With LDA, we obtain for the (100) surface plane of Ag2CuSn in Pmn2_1 (film 4.6 angstroms in thickness) a surface energy of 0.96 J/m².
Calculations on the (001) surface plane of face-centered cubic Al (film 18.1 angstroms in thickness) with r2SCAN+D3(BJ) yield a work function of 4.28 eV. Experiment gives it a work function of 4.41 eV (fcc, (001) face).